Calculated properties

Compound, System, Method, Remark, Stable charge across the gap of amorphous La2O3 [e]
near-interface La_Si in an a-La₂O₃/a-SiO₂ stack, "3.0 Å into the amorphous SiO2 from interface 1, at a site bonded to 4 O", r²SCAN, one site in one model; shallow levels aren't counted; includes a wider rearrangement of the stack, -1